Calculated properties

According to r2SCAN, an O atom (bonded to 4 In; 3.97 Å from the defect) at an O vacancy holding two H (charge 0; as two H on metals; the missing O was bonded to 4 In; nearest metals In at 1.8 Å, In at 2.4 Å, In at 2.5 Å, In at 3.1 Å and In at 3.7 Å) in In2O3 in the amorphous phase (remark: such values missed their lab check; a learned potential made the glass) has a ¹⁷O NMR quadrupolar coupling parameter C_Q of 1.64 MHz and an asymmetry η_Q of the quadrupole coupling tensor of 0.04.
According to transition-state theory on r2SCAN+rVV10, trichloro(cyclopentadienyl)hafnium adsorbed on hydroxylated m-ZrO2(-111) with 4.5 × 10¹⁴ bridging OH/cm² (supercell area of 1.33 nm²) (remark: not checked against measurements; includes a rearrangement of the surface) has an activation energy of non-dissociative desorption at 250 °C (Arrhenius) of 2.84 eV, a base-10 logarithm of the Arrhenius A factor for non-dissociative desorption in s⁻¹ at 250 °C of 19.0, a 150 °C rate constant for desorption as the intact molecule, as log10(k/s⁻¹) of -14.9, a 250 °C rate constant for desorption as the intact molecule, as log10(k/s⁻¹) of -8.4, a 350 °C rate constant for desorption as the intact molecule, as log10(k/s⁻¹) of -4.0 and a 450 °C rate constant for desorption as the intact molecule, as log10(k/s⁻¹) of -0.9.